First-principles data

formula & space group & case & theory & remark & result \\
\hline
Ca₂LaCu & No. 99 & - & PBEsol & - & Debye temperature from elastic constants 212.0 K \\
CaPbCdO₂Br₂ & No. 8 & - & r²SCAN & - & electron band mass 0.71 m_e \\
Ag₄S₃O₃ & No. 1 & under biaxial strain of +1% in the (100) plane & TASK & - & calculated band gap 0.3 eV \\
SrMgAg2Si2 & P-3m1 & - & PBEsol & - & volume per atom 20 Å^3/atom \\
Sr₂CdCu & No. 160 & - & vdW-DF-cx & - & ρ0λ within the basal plane 16.11 10⁻¹⁶ Ω m²; ρλ along the c-axis 19.67 10⁻¹⁶ Ω m² \\
CoMn₇ & No. 225 & - & HSE06 & doubtful & lowest optical phonon frequency at Γ (imaginary shown as negative) 61.01 cm-1 \\
RbCdGaBr₆ & No. 149 & - & PET-OMAD-S (machine-learned potential) & - & volume per atom 35 Å^3/atom \\
InGaSb2 & P-4m2 & 2 + 2 superlattice & r²SCAN & - & theoretical density 5.563 g/cc; mean nearest-neighbour (NN) spacing 2.732 Å; lattice parameter a 4.490 Å; lattice parameter c 12.68 Å; average nearest-neighbor distance around In (CN = 4) 2.811 Å; average nearest-neighbor distance around Ga (CN = 4) 2.688 Å \\
Sc5Nb2O12 & C2/m & -1.5% biaxial strain in the (100) plane & PET-MAD-S 1.6 (machine-learned potential) & - & volume per atom 11 Å^3/atom \\
RaB2H6 & R3m & - & PBEsol & - & formation enthalpy -0.4 eV/atom \\
Nb₅Mn & No. 65 & - & PBEsol & - & K0 195 GPa \\
HfZr₂PbO₈ & No. 121 & - & HISS+SOC & doubtful: it includes the strain energy of another functional's geometry & energy relative to the composition-weighted average of Zr₃PbO₈ and Hf₃PbO₈ in their I4̄2m forms -1.278 meV per atom \\
PdNi₃Si₄ & No. 38 & under biaxial strain of -1% in the (100) plane & r²SCAN+rVV10 & - & calculated band gap 0.0 eV \\
ordered K₀.₅Rb₀.₅MgBi & No. 99 & - & GW (G₀W₀@r²SCAN) & - & calculated direct gap Eg,dir 1.250 eV \\
TaAgGa₂ & No. 123 & - & PBEsol & without LO-TO splitting & highest-frequency Γ mode without LO–TO splitting 211 cm-1 \\
Sr3AsClBr2 & P4/mmm & - & LAK & - & electron band mass 0.42 m_e \\